Within rev-vdW-DF2, Ge substituting for one Al atom in the top layer of Al/Rh-terminated RhAl(110) is found to have a Ge height above the topmost atoms of the clean surface of 0.20 Å, an off-site displacement of Ge of 0.20 Å, a nearest-neighbor Ge–Rh distance of 2.58 Å, a nearest-neighbor Ge–Al distance of 3.00 Å, a net Bader charge of Ge of 0.21 e and a greatest distance moved by a host atom of 0.04 Å. Within rev-vdW-DF2, substitutional Ge at the Ni site 4.2 Å below the Al/Ni-terminated NiAl(110) surface is found to have a Ge height above the topmost atoms of the clean surface of -4.04 Å, an off-site displacement of Ge of 0.11 Å, a nearest-neighbor Ge–Al distance of 2.58 Å, a nearest-neighbor Ge–Ni distance of 2.76 Å, a net Bader charge of Ge of -1.38 e and a greatest distance moved by a host atom of 0.22 Å. Within rev-vdW-DF2, Ge substituting for one Si atom in the outermost atomic layer of Si-terminated NbSi2(10-12) is found to have a Ge height above the topmost atoms of the clean surface of 0.14 Å, an off-site displacement of Ge of 0.14 Å, a nearest-neighbor Ge–Si distance of 2.57 Å, a nearest-neighbor Ge–Nb distance of 2.70 Å, a net Bader charge of Ge of -0.38 e and a greatest distance moved by a host atom of 0.02 Å. Ge_Rh in Rh(100) (site depth 3.7 Å) was studied in rev-vdW-DF2, where its Ge height above the topmost atoms of the clean surface equals -3.75 Å, its off-site displacement of Ge equals 0.01 Å, its nearest-neighbor Ge–Rh distance equals 2.69 Å, its net Bader charge of Ge equals 0.46 e and its greatest distance moved by a host atom equals 0.02 Å. Within rev-vdW-DF2, Ge_Ru in Ru(10-10) (site depth 0.7 Å) (Ge relaxes off the site) is found to have a Ge height above the topmost atoms of the clean surface of 0.15 Å, an off-site displacement of Ge of 0.84 Å, a nearest-neighbor Ge–Ru distance of 2.56 Å, a net Bader charge of Ge of 0.15 e and a greatest distance moved by a host atom of 0.03 Å. the Si-terminated ZrSi2(021) surface with one Si atom at 0.4 Å depth replaced by Ge (axes c < a < b) was studied in rev-vdW-DF2, where its Ge height above the topmost atoms of the clean surface equals -0.27 Å, its off-site displacement of Ge equals 0.14 Å, its nearest-neighbor Ge–Si distance equals 2.58 Å, its nearest-neighbor Ge–Zr distance equals 2.80 Å, its net Bader charge of Ge equals -0.48 e and its greatest distance moved by a host atom equals 0.02 Å. Ge in place of one Si atom 1.4 Å below the Si-terminated NiSi2(111) surface was studied in rev-vdW-DF2, where its Ge height above the topmost atoms of the clean surface equals -1.42 Å, its off-site displacement of Ge equals 0.02 Å, its nearest-neighbor Ge–Ni distance equals 2.37 Å, its nearest-neighbor Ge–Si distance equals 2.69 Å, its net Bader charge of Ge equals 0.16 e and its greatest distance moved by a host atom equals 0.06 Å. substitutional Ge at the Co site 0.2 Å below the Al/Co-terminated CoAl(110) surface was studied in rev-vdW-DF2, where its Ge height above the topmost atoms of the clean surface equals 0.45 Å, its off-site displacement of Ge equals 0.65 Å, its nearest-neighbor Ge–Al distance equals 2.62 Å, its nearest-neighbor Ge–Co distance equals 2.71 Å, its net Bader charge of Ge equals -0.91 e and its greatest distance moved by a host atom equals 0.20 Å. Within rev-vdW-DF2, the Ge_Ti defect 4.0 Å beneath the Al-terminated (110) surface of Al3Ti (Ge relaxes off the site) is found to have a Ge height above the topmost atoms of the clean surface of -2.63 Å, an off-site displacement of Ge of 1.40 Å, a nearest-neighbor Ge–Al distance of 2.58 Å, a nearest-neighbor Ge–Ti distance of 2.99 Å, a net Bader charge of Ge of -1.38 e and a greatest distance moved by a host atom of 1.06 Å. Within rev-vdW-DF2, Ge_Ir in Ir(111) (site depth 4.4 Å) is found to have a Ge height above the topmost atoms of the clean surface of -4.41 Å, an off-site displacement of Ge of 0.01 Å, a nearest-neighbor Ge–Ir distance of 2.73 Å, a net Bader charge of Ge of 0.67 e and a greatest distance moved by a host atom of 0.03 Å. Within rev-vdW-DF2, Ge_Al in Al(111) (site depth 2.4 Å) is found to have a Ge height above the topmost atoms of the clean surface of -2.41 Å, an off-site displacement of Ge of 0.02 Å, a nearest-neighbor Ge–Al distance of 2.84 Å, a net Bader charge of Ge of -1.06 e and a greatest distance moved by a host atom of 0.02 Å. Within rev-vdW-DF2, substitutional Ge on one Si site 0.6 Å below the Si-terminated C54-TiSi2(111) surface (axes a < b < c) (remark: the clean surface is partly reconstructed) is found to have a Ge height above the topmost atoms of the clean surface of -0.40 Å, an off-site displacement of Ge of 0.23 Å, a nearest-neighbor Ge–Si distance of 2.48 Å, a nearest-neighbor Ge–Ti distance of 2.51 Å, a net Bader charge of Ge of -0.64 e and a greatest distance moved by a host atom of 0.04 Å. Ge in place of one Pt atom 2.3 Å below the Pt(111) surface was studied in rev-vdW-DF2, where its Ge height above the topmost atoms of the clean surface equals -2.07 Å, its off-site displacement of Ge equals 0.24 Å, its nearest-neighbor Ge–Pt distance equals 2.63 Å, its net Bader charge of Ge equals 0.83 e and its greatest distance moved by a host atom equals 0.06 Å. Within rev-vdW-DF2, substitutional Ge at the Sc site 2.6 Å below the Al/Sc-terminated Al3Sc(111) surface is found to have a Ge height above the topmost atoms of the clean surface of -2.04 Å, an off-site displacement of Ge of 0.55 Å, a nearest-neighbor Ge–Al distance of 2.79 Å, a net Bader charge of Ge of -0.84 e and a greatest distance moved by a host atom of 0.22 Å. Within rev-vdW-DF2, Ge_Mo in MoSi2(10-11) (hexagonal, Si termination, site depth 1.2 Å) (Ge relaxes off the site) is found to have a Ge height above the topmost atoms of the clean surface of -0.20 Å, an off-site displacement of Ge of 1.27 Å, a nearest-neighbor Ge–Si distance of 2.59 Å, a nearest-neighbor Ge–Mo distance of 2.80 Å, a net Bader charge of Ge of 0.02 e and a greatest distance moved by a host atom of 0.42 Å. Within rev-vdW-DF2, Ge_Cu in Cu(110) (site depth 1.2 Å) is found to have a Ge height above the topmost atoms of the clean surface of -0.82 Å, an off-site displacement of Ge of 0.34 Å, a nearest-neighbor Ge–Cu distance of 2.46 Å, a net Bader charge of Ge of 0.04 e and a greatest distance moved by a host atom of 0.13 Å.